GGA-PBEsol run on AlAu2Hf3 in Fd-3m, r2SCAN-optimized geometry finished: v_F (Fermi-surface average) = 2.31 ×10⁵ m/s
DD-RSH-CAM run on zincblende BP, B-site Y finished: photoluminescence linewidth at 300 K for recombination of a conduction-band electron with the defect in charge state +1 = 0.23 eV
HSE06//r2SCAN+rVV10 run on Si0.5Ge0.5(100)-(2×1) with one H per dimer atom, at an adsorbed HCl amount of 3.3 nm⁻², periodic surface cell, 1.23 nm² in area (remark: a rebuilt layer, which a real surface needn't reach; one random arrangement of the alloy; r2SCAN+rVV10 missed its lab check on level shifts) finished: VBM position of the slab on the absolute vacuum scale = -5.76 eV, LUMO level of the slab relative to vacuum = -3.77 eV
GGA-PBEsol run on Ru in P63/mmc, Zn on Ru's site at the prismatic ⟨a⟩ edge dislocation, Burgers vector 1/3⟨11-20⟩, line along [0001], glide plane (1-100), one defect per 8.5 Å of line finished: d_NN(Zn) in the bulk = 2.65 Å, Löwdin partial charge of Zn in bulk material = 1.04 e
HSE run on romarchite (SnO), Si at an interstitial site, Δμ_i = 0 for all elements, relative to the elemental phases (remark: an unsure finite-size correction; a lower state may be missing; not checked against measurements) finished: defect formation energy E^f for a mid-gap Fermi level = 1.56 eV, defect charge state q (E_F at midgap) = 1 e, E_f(q = +1, E_F = E_VBM) = 1.39 eV, E_f(q = 0, E_F = E_VBM) = 1.71 eV
r2SCAN-D4//PBE0-D3(BJ) run on gas-phase reaction InCl2(NEt2) → InCl(NEt2) + Cl (remark: not checked against measurements) finished: bond dissociation enthalpy, ΔH_298 = 349.9 kJ/mol
r2SCAN with a full core hole run on InGaZnO4 in a low-density amorphous state at 5.24 g/cm³, O atom (neighbours Ga at 2.02 Å (which has 5 O), Ga at 2.08 Å (4 O), In at 2.14 Å (4 O), In at 2.24 Å (5 O)), defect-free quenched configuration #3, spectral broadening 1 eV, measured ZnO peak used as the energy calibration standard (remark: not checked against measurements; a learned potential made the glass) finished: maximum cross-section σ_max of the 1st of 3 O K-edge absorption peaks = 1.28 Mb, maximum cross-section σ_max of O K-edge absorption peak 2 of 3 = 0.77 Mb, oxygen K-edge X-ray absorption cross section at peak 3 of 3 = 0.48 Mb
r2SCAN+rVV10 run on α-PbO2-type TiO2 with 2 Y for Ti and 1 O vacancy in 16 formula units, lowest arrangement found, stress-free, space group P1 (remark: not checked against measurements; the α-PbO2-type cell is partly reconstructed; the α-PbO2-type cell's phonons weren't tested) finished: shortest unit-cell edge = 4.698 Å, intermediate lattice parameter = 4.993 Å, largest of the lattice constants a, b and c = 5.410 Å, V/f.u. = 31.66 Å^3, largest atomic shift from an ideal position = 0.99 Å
transition-state theory on ωB97M-V//r2SCAN+rVV10 run on Cl-covered Si0.75Ge0.25(001)-2×1, strained to the lattice of Si (−1.0%), reaction H2(g) + Cl* → H* + HCl(g) (exchange with a surface group; the two bonds swap partners) at a surface Si atom, 2.36 nm² cell (remark: not checked against measurements; one random arrangement of the alloy) finished: log₁₀ of the rate of crossing the barrier from the gas, per free site, in s⁻¹, at p = 1 Torr and T = 400 °C = -11.4, log₁₀ of the rate of crossing the barrier from the gas, per free site, in s⁻¹, at p = 1 Torr and T = 600 °C = -7.8, log₁₀ of the rate of crossing the barrier from the gas, per free site, in s⁻¹, at p = 1 Torr and T = 800 °C = -5.5, log₁₀ of the rate of crossing the barrier from the gas, per free site, in s⁻¹, at p = 1 Torr and T = 1000 °C = -3.9
ωB97M-V//ωB97X-D3(BJ) run on dissociative electron attachment to gas-phase HfF4(NH3) yielding HfF3(NH3)⁻ + F (remark: not checked against measurements) finished: thermodynamic energy threshold E_thr at 0 K = 6.38 eV
transition-state theory on rev-vdW-DF2//r2SCAN+rVV10 run on amorphous Si3N4 with surface densities of 4.3 NH2 and 4.3 NH per nm², reaction [C2H3O2]* + HfCp2Me2 → Me* + [C2H3O2]Hf(C5H5)2Me (HfCp2Me2 = bis(cyclopentadienyl)dimethylhafnium) at a full inhibitor layer of acetic acid (bound by AcOH + NH2* → C2H3O2* + NH3; 4.3 per nm²), less one molecule per cell,, surface cell area 1.16 nm², p = 10 Pa (remark: not checked against measurements; its edge-sharing tetrahedra may be unusually reactive; one patch of a glass that a learned potential made; the slab has a lower form; with estimated vibrations) finished: base-10 logarithm of the per-site net rate in s⁻¹ at 150 °C, assuming no competing reactions = -19.5, base-10 logarithm of the per-site net rate in s⁻¹ at 250 °C, assuming no competing reactions = -16.4, base-10 logarithm of the per-site net rate in s⁻¹ at 350 °C, assuming no competing reactions = -14.3
r²SCAN run on polar orthorhombic (Pca21) Hf0.5Zr0.5O2 with Ge on 6.25% of the cation sites, coherently strained (001) film, 0% biaxial, disorder represented by one Hf15Zr15Ge2O64 quasirandom cell, single ferroelectric domain, 1-axis long, 3-axis parallel to the fluorite-referenced polarization (remark: not checked against measurements) finished: elastic modulus C11 = 279 GPa, elastic modulus C22 = 383 GPa, elastic modulus C33 = 386 GPa, elastic modulus C23 = 132 GPa, elastic modulus C13 = 80 GPa, elastic modulus C12 = 110 GPa